Relaxed structures from a DFT study of the etch step (*O)2SiCl2 + Cl2(g) → (*O)SiCl3 + *OCl (Cl2 breaking the Si-O back bond; once the site has reacted with 1 HCl) on amorphous SiO2 with 4.1 OH per nm²

They can include metastable forms, forms that only their symmetry keeps from distorting, and reference structures, such as a clean host or a free molecule. Many lattices were held, and may come from another functional. Learned potentials proposed many of the starting structures, and made any amorphous part.

A slab (4 Cl, 12 H, 59 O and 29 Si atoms), relaxed in r2SCAN+rVV10 with the first 34 atoms held:
104
Lattice="12.0481 0 0 -0.1842 12.0409 0 0 0 25" pbc="T T F"
H 6.495 8.504 6
H 1.397 2.37 6.221
H 5.891 4.253 6.189
H 11.44 11.547 6.236
O 0.269 11.59 6.618
O 0.771 2.226 6.933
O 8.161 3.645 7.092
H 10.634 4.226 7.212
Si 6.606 3.958 7.436
Si 6.571 8.685 7.449
Si 0.771 0.764 7.654
O 7.192 10.182 7.744
H 2.94 4.14 7.884
Si 9.444 3.98 8.027
O 5.941 2.668 8.148
O 7.549 7.546 8.092
O 5.076 8.57 8.086
O 2.237 0.405 8.21
O 6.488 5.182 8.481
O 9.145 0.083 8.704
O 11.695 0.874 8.784
O 9.067 5.368 8.81
O 3.884 10.753 8.875
O 9.703 2.679 8.951
Si 7.654 6.183 8.968
Si 7.948 10.878 9
Si 3.326 0.06 9.346
Si 10.2 1.178 9.301
Si 4.285 9.267 9.312
O 8.806 9.659 9.647
O 2.968 8.441 9.835
O 6.863 11.426 10.101
O 5.329 9.28 10.562
O 2.308 11.819 10.685
Si 2.951 4.259 9.352
O 2.955 5.86 9.484
Si 5.352 2.516 9.647
O 4.479 1.15 9.661
O 4.324 3.705 10.004
O 1.725 3.56 10.191
O 7.356 6.481 10.526
O 6.616 2.642 10.639
Si 2.868 7.014 10.581
O 10.261 1.028 10.905
Si 9.275 9.543 11.194
O 1.46 6.784 11.354
O 10.834 9.896 11.365
O 4.181 7.013 11.547
Si 1.294 3.227 11.732
Si 7.161 11.564 11.714
O 11.734 3.029 11.807
O 9.008 8.069 11.769
O 9.059 3.136 11.918
Si 4.989 8.39 11.903
Si 10.373 2.179 12.046
Si 7.513 2.58 11.992
Si 7.695 7.14 11.954
O 8.409 10.599 12.057
Si 2.077 0.263 12.16
O 7.74 0.993 12.197
O 2.058 1.886 12.263
O 0.388 11.759 12.334
O 6.433 8.015 12.507
O 1.697 4.508 12.671
Si 11.671 10.377 12.651
Si 1.222 6.059 12.786
O 5.985 11.171 12.774
O 3.981 9.211 12.858
O 0.624 9.172 13.029
O 8.032 6.057 13.082
O 6.692 3.292 13.164
O 2.825 11.595 13.285
O 11.743 6.122 13.351
O 10.42 1.444 13.489
O 2.047 7.015 13.836
H 7.179 3.737 13.882
O 10.706 10.807 13.896
Si 3.432 10.247 13.966
Si 1.288 8.395 14.299
Si 6.097 11.143 14.408
Si 10.813 0.277 14.514
Si 8.246 6.221 14.684
Si 11.298 6.537 14.883
O 9.728 6.834 14.945
O 2.341 9.466 14.9
O 7.218 10.084 14.923
H 8.135 10.388 14.921
O 4.655 10.646 14.934
O 6.547 0.577 15.045
O 8.088 4.676 15.166
O 0.137 0.709 15.252
O 0.089 7.901 15.276
H 7.162 8.111 15.283
O 7.159 7.151 15.42
O 9.509 0.224 15.559
Cl 4.736 2.825 15.807
H 0.512 0.122 15.915
O 11.587 5.345 15.941
H 8.047 4.427 16.093
H 0.439 5.055 16.1
Si 6.069 1.407 16.338
Cl 9.66 11.32 16.924
Cl 7.677 2.285 17.223
Cl 5.239 0.191 17.731
